Simulation summary

In2Ga3PSb4 in Cm, neutral Sb vacancy (next to 3 Ga and 1 In), 30-atom cell | r2SCAN (remark: doubtful: the moment doesn't fit the electron count, so bands are partly filled on this k-mesh) | net spin moment of the cell 0.556 μB | largest spin moment on one atom 0.061 μB
cubic magnesium dioxide, boron dopant on an oxygen site, substitution level 1/32 | HSE06 | net spin moment of the cell 1 μB
Hf2 O8 Ti1 V1 in Pmmm, neutral titanium-on-hafnium antisite defect (site 2 of 2), 36-site supercell | MS-B86bl | net spin moment of the cell 3 μB | largest spin moment on one atom 1.038 μB
langasite-type Ba3Ga3Si2NbO14, antimony dopant on a silicon site, substitution level 1/4 | BLYP | net spin moment of the cell 1 μB | largest spin moment on one atom 0.228 μB